Computed values

CCSD(T)//ωB97X-D3(BJ) predicts that the gas-phase dissociative ionization e⁻ + CH2Cl2 → CHCl2 + H⁺ + 2 e⁻ has a thermochemical threshold Eth(0 K) of 17.67 eV.